Simulation summary

| Crystal | System | Method | Remark | Ground-state Bader charge of N [e] | net Bader charge of the core-ionized nitrogen atom, core-hole charge included [e] | Number of electrons gained by the adsorbate on core-hole formation from Bader analysis, which overestimates the charge transfer |
|---|---|---|---|---|---|---|
| amorphous SiO₂ bearing 4.1 OH groups per square nanometer | N atom (in C6H16NSi; bonded to 2 C and Si; accepting an H bond from O) of reacted SiH3(NiPr2) (split into C6H16NSi (on O) and H (on Si)), at a coverage of 0.69/nm² | r2SCAN on r2SCAN+rVV10 geometries | one small patch, and a learned potential made the glass; the surface is metastable, as it has a lower form; other products may be lower | -1.51 | -1.33 | 0.13 |